TPSSh predicts that BeHg3S4 in P-43m has a volume of 22.9 Å³/atom. AM05 gives Cr2InC in P6_3/mmc (in the unit cell of V2InC) a density of states within about 0.2 eV of the Fermi level of 1.099 states/eV per atom, a spin polarisation near the Fermi level of 14.18 % and a largest spin moment on one atom of 0.777 μB. MS1 gives MgCu2SnS4 in I-42m (remark: doubtful: it includes the strain energy of another functional's geometry) a formation energy of -0.61 eV/atom. WC predicts that Pb3Zn4Te7 in Cm (remark: doubtful: it includes the strain energy of another functional's geometry) has a formation energy of -0.17 eV/atom. MACE-MPA-0 (machine-learned potential) gives Co3Au3Sn2 in P-4m2 a formation energy of 0.13 eV/atom. GGA-PBEsol gives KPrS2 in R-3m a magnetic moment of 0.50 μB/atom. HSE gives Lu3IrO6 in R-3 (in the unit cell of Sc3IrO6) a computed band gap of 4.21 eV. WC gives IrPd3 in Pm-3m a density of states within about 0.2 eV of the Fermi level of 1.426 states/eV per atom. HISS+SOC predicts that TaCo2Al5 in I4/mmm has a volume of 13.3 Å³/atom. MACE-MPA-0 (machine-learned potential) predicts that Ca2ScMoO6 in C2/m has a volume of 12.6 Å³/atom. HSE predicts that Ti4CoCu8Al3 in P4/mmm (+1.6% biaxial strain in the (001) plane, other dimensions held) has a computed band gap of 0.00 eV. GGA-PBEsol gives Ba2HfO4 in I4/mmm a shear modulus (Hill average) of 61.61 GPa, a Young's modulus (Hill average) of 158.1 GPa, an elastic constant C11 of 245.6 GPa, an elastic constant C12 of 57.72 GPa and an elastic constant C13 of 70.05 GPa. r²SCAN gives Pt5AgSi in P4/mmm a bulk modulus of 217 GPa. PET-OMat-S (machine-learned potential) predicts that CrCu5 in Cmmm has a volume of 12.3 Å³/atom. GGA-PBEsol gives ordered CuIn0.5Al0.5O2 in P2/m (remark: doubtful) a mean electronic relative permittivity of 5.496 and a long-wavelength refractive index (mean over directions) of 2.344. PBEsol+DMFT gives Ti2AlC MAX phase in P63/mmc (-2% uniaxial strain along [0001]) a largest lasting moment of a d shell in the paramagnet of 0.076 μB, a largest instantaneous moment of a d shell of 1.554 μB and a mass enhancement of the quasiparticles of 1.101. LDA+U predicts that BaCoSe2O8 in R-3 (FM configuration) has a magnetic moment of 0.25 μB/atom. MACE-MPA-0 (machine-learned potential) predicts that TiSi2C3 in P3m1 (at p = 6 GPa) has a volume of 11.1 Å³/atom. HSE predicts that BeMg2SeTe2 in Imm2 (under biaxial strain of +1.2% in the (010) plane) has a computed band gap of 2.63 eV. PET-OMat-S (machine-learned potential) predicts that ordered BeZnS0.5Te1.5 in R3m has a formation energy of -0.50 eV/atom. DFT-LDA gives Hf3Ga2 in P4/mbm a computed band gap of 0.00 eV. GGA-PBEsol gives InGa2Al3As6 in R3 a bulk modulus of 68 GPa. r2SCAN+rVV10 gives Hf4InC2Bi in P-6m2 (remark: doubtful: it includes the strain energy of another functional's geometry) a formation energy of -0.79 eV/atom. HSE gives BaAuP in I-4m2 a lowest optical phonon at the zone centre (negative if imaginary) of 47.05 cm⁻¹.